DFT results

With GGA-PBEsol, we obtain for a (10-10) film of FePt2 (about 15 Å thick, with Mn for the outermost Fe) a magnetic moment of 1.4 μ_B/atom.
With rVV10, we obtain for a nanosheet of monoclinic Ni2MnS6 (C2/m) (2 layers) a magnetic moment of 0.3 μ_B/atom.
With r²SCAN, we obtain for the (110) surface of TiMnPtAl (F-43m) (8.5 Å film) (remark: doubtful) a magnetic moment of 0.5 μ_B/atom.
With r²SCAN, we obtain for the (010) monoclinic Ni2CoRu3 surface (Cm) (7.8 Å film) a magnetic moment of 0.5 μ_B/atom.
With GGA-PBEsol, we obtain for the (11-20) hexagonal MnTiSb surface (P63/mmc) (4.5 Å film) (remark: doubtful) a magnetic moment of 0.7 μ_B/atom.
With HSEsol, we obtain for a (11-20) film of Pt7Ni2 (about 7 Å thick ({211} on the underlying cubic axes), with Ir for the outermost Pt) a magnetic moment of 0.5 μ_B/atom.
Calculations on a (101)-oriented film of Al4Cr (about 12 Å thick ({215} on the underlying tetragonal axes)) with rMS-RPBEl yield a magnetic moment of 0.3 μ_B/atom.
With GGA-PBEsol, we obtain for the (001) tetragonal NiPt8 surface (I4/mmm) (7.7 Å film) a magnetic moment of 0.2 μ_B/atom.
With GGA-PBEsol, we obtain for MgCo2As2 (Fmmm) a magnetic moment of 0.2 μ_B/atom.
With r²SCAN, we obtain for monoclinic Cu2NiCo (C2/m) a magnetic moment of 0.6 μ_B/atom.
With PBEsol+SOC, we obtain for monoclinic VNbTaO6 (Cm) a magnetic moment of 0.3 μ_B/atom.
Calculations on tetragonal AuPd2Cr (P4/mmm) with HSE06 (remark: doubtful: the run may have ended in a false, metastable or unconverged electronic or spin state) yield a magnetic moment of 1.0 μ_B/atom.
Calculations on a (10-10) film of Ti6NiAs2 (about 12 Å thick (on the ordered crystal's own axes), with Hf for the outermost Ti) with r²SCAN yield a magnetic moment of 0.2 μ_B/atom.
Calculations on the (100) surface of FeCo3 (I4/mmm) (7.0 Å film) with LDA yield a magnetic moment of 1.9 μ_B/atom.
Calculations on Fe4PdNi7 (Cmmm) with r²SCAN yield a magnetic moment of 1.4 μ_B/atom.
Calculations on tetragonal FeRe4Si3 (I4/mcm) with revTPSS yield a magnetic moment of 0.2 μ_B/atom.
With GGA-PBEsol, we obtain for rhombohedral PdPtCo3 (R3m) a magnetic moment of 1.2 μ_B/atom.
Calculations on the (001) tetragonal MnYGe surface (P4/nmm) (14.3 Å film) with r²SCAN yield a magnetic moment of 1.3 μ_B/atom.
Calculations on the (010) monoclinic Hf3Co2Ge4 surface (C2/m) (7.9 Å film) with GGA-PBEsol yield a magnetic moment of 0.1 μ_B/atom.
With r2SCAN+rVV10+SOC, we obtain for monoclinic PtMnSe4 (P2/m) a magnetic moment of 0.5 μ_B/atom.
Calculations on a (110) film of FeCoZn (about 10 Å thick, with Rh for the outermost Co) with HSE06 yield a magnetic moment of 1.4 μ_B/atom.
Calculations on the (11-20) trigonal CoFe5 surface (P-3m1) (4.0 Å film) with r²SCAN yield a magnetic moment of 2.7 μ_B/atom.
With GGA-PBEsol, we obtain for the (001) surface of Ti5MoMn6 (Immm) (6.2 Å film) a magnetic moment of 0.5 μ_B/atom.
With r²SCAN, we obtain for tetragonal Ni4CoSc5 (P4/mmm) a magnetic moment of 0.0 μ_B/atom.
With HSE06, we obtain for the (110) tetragonal NiFe2As surface (I-4) (12.9 Å film) a magnetic moment of 1.5 μ_B/atom.
Calculations on the (110) tetragonal Al3PdCo2 surface (P4/mmm) (4.0 Å film) with HSE06 yield a magnetic moment of 0.6 μ_B/atom.
Calculations on the (110) surface of Mg2Sc2MnS6 (C2/m) (5.2 Å film) with GGA-PBEsol yield a magnetic moment of 0.5 μ_B/atom.
With r2SCAN+D3(BJ)-ATM, we obtain for the (001) monoclinic AlV8Ge2 surface (C2/m) (11.2 Å film) (remark: doubtful: the cells may be in different spin or electronic states, so their differences needn't come from the stated change) a magnetic moment of 0.0 μ_B/atom.
Calculations on the (10-11) hexagonal AlFe3 surface (P63/mmc) (9.0 Å film) with MGGAC yield a magnetic moment of 2.0 μ_B/atom.
Calculations on tetragonal NpOSe (P4/nmm) with SOGGA yield a magnetic moment of 1.0 μ_B/atom.
With HSE06, we obtain for the (110) tetragonal CuFe4Hf5 surface (P4/mmm) (8.7 Å film) a magnetic moment of 0.3 μ_B/atom.
With r²SCAN, we obtain for C1b SnPtMn a magnetic moment of 1.3 μ_B/atom. In the lab, it shows a saturation moment per atom of 1.17 μB (C1b).